crystal	space group	theory	average Ag Bader charge [e]	average Mn Bader charge [e]	average S Bader charge [e]
AgMn₄S₈	F-43m, no. 216	r²SCAN	0.48	1.35	-0.74